Nb1 Re2 Ta3 in P4/mmm, #123 by DFT (LDA) -> formation energy -0.30 eV atom⁻¹
In1 N2 Sc1 in P4/nmm, #129 by MACE-MPA-0+D3(BJ) (machine-learned potential) -> formation energy -0.96 eV atom⁻¹
Al1 Hf2 N3 in Immm, #71 by PET-OMat-S (machine-learned potential) -> formation energy -1.46 eV atom⁻¹
NiC2N2S2 in C2/m by rVV10 -> formation energy 0.08 eV atom⁻¹ [expt.: formation enthalpy = 22.8 kcal/mol, or 0.141 eV/atom (298 K)]
As1 In5 P4 in I-4m2, #119 by r2SCAN+SOC -> formation energy -0.38 eV atom⁻¹
AgCuSn in Pmc21 by hybrid DFT (HSE06) (remark: doubtful: it includes the strain energy of another functional's geometry) -> formation energy 0.12 eV atom⁻¹
HgMnSSe in Cm by DFT (r2SCAN) (remark: not the ground state) -> formation energy -0.62 eV atom⁻¹
Cu1 Ni2 Pt3 in P4/mmm, #123 by vdW-DF-C09 (remark: doubtful: it includes the strain energy of another functional's geometry) -> formation energy -0.09 eV atom⁻¹
As2 Bi1 La3 in Immm, #71 by rev-vdW-DF2 -> formation energy -1.38 eV atom⁻¹
K1 Na1 Se1 in R-3m, #166 by DFT (r2SCAN) -> formation energy -0.83 eV atom⁻¹
Cr1 Mn2 Mo3 V6 in Cmmm, #65 by DFT-PBEsol -> formation energy -0.15 eV atom⁻¹
Au2InGaTe4 in I-42m by WC -> formation energy -0.18 eV atom⁻¹